CaIr₂Al₉ (I4₁/amd) by DFT-r2SCAN => field gradient Vzz (Ir) 12.5 ×10²¹ V/m², field gradient's asymmetry (Ir) 0.66
V₆Al₂Sn (C2/m) by r2SCAN + SOC => magnetic anisotropy constant 0.17 MJ/m³, magnetic anisotropy energy 0.024 meV per magnetic atom
BiCuIrO₆ (Pc), Mössbauer signal from 193Ir nuclei by DFT-r2SCAN => quadrupole splitting (Ir) -2.40 mm/s, field gradient Vzz (Ir) -13.7 ×10²¹ V/m², field gradient's asymmetry (Ir) 0.95
BaLa₂Rh₉ (R3̄m) by DFT-r2SCAN => energy above hull 27 meV/atom